Task: estimate the RPBE//r²SCAN+rVV10 result for the reaction Cl* + H* → HCl(g) (recombinative desorption) at neighbouring atoms of two dimers in one row (Si-Cl and Si-H) on H-terminated Si(001)-(2×1) apart from the reaction site, with one As atom in the nearest equivalent top-layer site not bonded to the reaction site (As without H, 2.36 nm² supercell) (remark: r2SCAN+rVV10 missed its lab check on barriers).
Answer: reaction barrier 2.70 eV, activation energy of the reverse reaction starting from the adsorbed products -0.01 eV and overall barrier height, largest energy difference between any state and a later, higher one, counting desorption 2.74 eV

Q: What does HSE06-D3(BJ)//r²SCAN+rVV10 give for the etch step (*Si)2Si(OH)2 + H2O(g) + H2O(g) → (*Si)Si(OH)3 + *SiH + H2O(g) (H2O breaking the Si-Si back bond, with a second H2O as the proton's relay; once the site has reacted with 1 H2O) on Si(111) with one H on each top Si atom (lateral cell area of 1.15 nm²) (remark: r2SCAN+rVV10 missed its lab check on barriers; a higher saddle may lie on the way; other bonds change too)?
A: The E_a (relative to an intermediate) is 1.64 eV, the TS energy relative to separated reactants is 0.53 eV and the reverse barrier height referenced to an intermediate is 1.44 eV.

Q: What does rev-vdW-DF2//r²SCAN+rVV10 give for the reaction iPrOH → OiPr* + H* (by O-H scission; iPrOH = isopropanol) on OH-terminated amorphous HfO₂ (6.7 OH nm⁻²) (lateral cell area: 1.19 nm²) (remark: r2SCAN+rVV10 missed its lab check on barriers; one patch of a glass that a learned potential made)?
A: The ΔE‡ (from the adsorbed state) is 0.50 eV and the TS energy relative to separated reactants is -0.55 eV.

Task: estimate the r²SCAN+rVV10 result for the reaction O-[C4H12NSi]* + MoCl5 → O-MoCl4* + [C4H12NSi]Cl* at a full inhibitor layer of bis(dimethylamino)dimethylsilane (bound by SiMe2(NMe2)2 + H* → SiC4H12N* + C2H7N; 1.9 per nm²), less one molecule per cell, on disordered RuO2 layer on Ru(0001), with 3.8 OH per nm² (a model of ruthenium's native oxide) (1.57 nm² cell) (remark: not checked against measurements; a lower path may exist; from a constrained structure, not a true saddle; its electronic state is in doubt; one patch of a glass that a learned potential made).
Answer: ΔE‡ (from the adsorbed state) 5.51 eV

Q: What does RPBE//r²SCAN+rVV10 give for the etch step (*N)2(*NH)SiF + H2O(g) → (*N)2SiF(OH)···*NH2 (H2O adding across the Si-N back bond (to *NH); biaxially strained by +4%) on β-Si₃N₄(0001) with surface group densities of 6.0 nm⁻² for NH₂ and 6.0 nm⁻² for NH (periodic slab with a lateral area of 1.62 nm²) (remark: r2SCAN+rVV10 missed its lab check on barriers)?
A: The intrinsic activation barrier (referenced to the adsorbed reactants) is 1.89 eV, the barrier height relative to the separated reactants is 1.74 eV and the reverse activation energy is 0.66 eV.

Q: What does optB88-vdW//r²SCAN+rVV10 give for the reaction Si(nPr)(OMe)3 → Si(nPr)(OMe)2* + OMe* (Si(nPr)(OMe)3 = trimethoxy(propyl)silane) on bare Ru(0001) surface (lateral cell area: 1.01 nm²) (remark: r2SCAN+rVV10 missed its lab check on barriers)?
A: The ΔE‡ (from the adsorbed state) is 0.22 eV and the TS energy relative to separated reactants is -1.35 eV.

Q: What does RPBE//r²SCAN+rVV10 give for the reaction H2 → H* + H* (on the surface's metal atoms) on Cu(100), with half a layer of Cl in fourfold hollows (c(2×2)) (lateral cell area: 1.01 nm²) (remark: r2SCAN+rVV10 missed its lab check on barriers)?
A: The ΔE‡ (from the adsorbed state) is 1.92 eV and the TS energy relative to separated reactants is 1.95 eV.

Q: What does r²SCAN+rVV10 give for the reaction SiH2Cl* + H* → SiH2* + HCl(g) (elimination from an adsorbed fragment; the group's Cl leaves with the other site's H) at the two atoms of one dimer (Ge-SiH2Cl and Ge-H) on otherwise H-covered Si(001)-2×1 (2.36 nm² cell) (remark: not checked against measurements; a lower path may exist)?
A: The activation energy relative to the initial point of the path is 2.89 eV.

Q: What does r²SCAN+rVV10 give for the etch step (*Ge)2GeF2 + HF(g) + H2O(g) → (*Ge)GeF3 + *GeH + H2O(g) (HF breaking the Ge-Ge back bond, with H2O as the proton's relay; once the site has reacted with 1 HF) on (2×1) Ge(100) with one hydrogen atom chemisorbed on each atom of the surface dimers (periodic slab with a lateral area of 1.28 nm²) (remark: this method missed its lab check on barriers; a lower path may exist)?
A: The intrinsic activation barrier (referenced to the adsorbed reactants) is 1.64 eV, the barrier height relative to the separated reactants is 0.61 eV and the reverse barrier height measured from the adsorbed product state is 1.11 eV.

Task: estimate the ωB97M-V//r²SCAN+rVV10 result for the etch step (*O)3SiF + HF(g) → (*O)2SiF2 + *OH (HF breaking the Si-O back bond, with a neighbouring group of the surface as the proton's relay) on amorphous SiO₂ (4.1 OH/nm²) (starting geometry around one Si atom: Si-F bond of 1.59 Å, Si-O bonds of 1.60, 1.63 and 1.63 Å, in a cell of 1.45 nm²) (remark: r2SCAN+rVV10 missed its lab check on barriers; one patch of a glass that a learned potential made; one site of one small amorphous model; the reference surface relaxed to a lower form; the surface is metastable, as it has a lower form).
Answer: ΔE‡ relative to the adsorbed state 1.66 eV, TS energy relative to separated reactants 1.05 eV and reverse activation energy 2.51 eV

Q: What does ωB97M-V//r²SCAN+rVV10 with a CCSD(T) cluster correction give for the reaction SiH3* → SiH2* + H* (decomposition of an adsorbed fragment; the group's H moves to a surface C atom that is bonded to its site) at two bonded surface atoms (Si-SiH3 and bare C) on otherwise H-covered 4H-SiC(11-20) (1.07 nm² cell) (remark: r2SCAN+rVV10 missed its lab check on barriers)?
A: The reaction barrier is 1.27 eV and the reverse activation energy is 1.93 eV.

Q: What does HSE06-D3(BJ)//r²SCAN+rVV10 give for the reaction O-ZnEt* + OH → O-Zn(OH)* + Et (ligand's substitution by a radical; following O-H* + ZnEt2 → O-ZnEt* + C2H6; the grafted Zn is bonded to one O and one OH of the surface) on hydroxylated wurtzite ZnO(0001), with 5.6 bridging OH per nm² (1.08 nm² cell) (remark: not checked against measurements; no saddle was found; the polar slab has an unscreened field; the surface has already gained unpaired spins)?
A: The transition-state energy relative to the adsorbed state is 0.50 eV.

Task: estimate the rev-vdW-DF2 on r²SCAN+rVV10 geometries result for the reaction Al-O + NH3 → Al-NH2 + H-O of one molecule with one Al-O bond in amorphous HfAl2O5 (at the bond with the lowest transition state found) (remark: barely checked against measurements; a learned potential made the glass; probably about 0.2 eV too low, to judge by coupled cluster on molecules; the search is unsure in glasses with a metal; includes the molecule's move from another atom, where it may react more easily).
Answer: activation energy E_a from the lowest-energy pre-reaction state at the bond 0.32 eV

Task: estimate the r²SCAN+rVV10 result for the reaction H* + H* → H2(g) (recombinative desorption) at neighbouring atoms of two dimers in one row (Si-H and Si-H) on Si₀.₇₅Ge₀.₂₅(001)-(2×1) at the Si in-plane lattice parameter (ε = −1.0%), otherwise clean (2.36 nm² slab cell) (remark: this method missed its lab check on barriers; one random arrangement of the alloy).
Answer: reaction barrier 1.97 eV and activation energy of the reverse reaction starting from the adsorbed products 0.26 eV

Task: estimate the optB88-vdW//r²SCAN+rVV10 result for the reaction H2 → H* + H* on amorphous MoO3 with 4.1 OH per nm² (a model of molybdenum's native oxide) (1.46 nm² cell) (remark: r2SCAN+rVV10 missed its lab check on barriers; one patch of a glass that a learned potential made).
Answer: ΔE‡ (from the adsorbed state) 1.67 eV and TS energy relative to separated reactants 1.53 eV

Q: What does rev-vdW-DF2//r²SCAN+rVV10 give for the reaction H2(g) + CH3* → H* + CH4(g) (exchange with a surface group; the molecule's H atom bonds to the surface group's C atom, and the rest of the molecule stays on the surface) at a surface Ga atom on otherwise bare GaN(112̄0) (H on an adjacent N, 1.14 nm² surface cell) (remark: not checked against measurements; a state may be no true minimum)?
A: The transition-state energy relative to the adsorbed state is 1.17 eV and the overall barrier height, largest energy difference between any state and a later, higher one, counting desorption is 1.17 eV.